{"formula": "AlGaNP", "sg": "P3m1", "case": "V_N^{0} center (next to 4 Al), (0001) biaxial strain ε = -1% (indexed on the ordered crystal's axes), 32 atoms per cell", "xc": "DFT-LDA", "mean radial shift ⟨Δr⟩ of the defect's first neighbours (negative if inward) [angstrom]": 0.012, "largest displacement of a host atom [angstrom]": 0.225}
{"formula": "otavite (CdCO3)", "sg": "R-3c", "case": "V_O^{0} center, simulation box of 30 atoms", "xc": "DFT (PBEsol)", "mean radial shift ⟨Δr⟩ of the defect's first neighbours (negative if inward) [angstrom]": -0.174, "largest displacement of a host atom [angstrom]": 0.566}
{"formula": "MnCsI3", "sg": "P63/mmc", "case": "V_Mn^{0} center, simulation box of 30 atoms", "xc": "DFT (PBE)", "mean radial shift ⟨Δr⟩ of the defect's first neighbours (negative if inward) [angstrom]": 0.137, "largest displacement of a host atom [angstrom]": 0.423}
{"formula": "Al2CTe", "sg": "R3m", "case": "V_C^{0} center, simulation box of 28 atoms", "xc": "DFT (PBEsol)", "mean radial shift ⟨Δr⟩ of the defect's first neighbours (negative if inward) [angstrom]": 0.125, "largest displacement of a host atom [angstrom]": 0.721}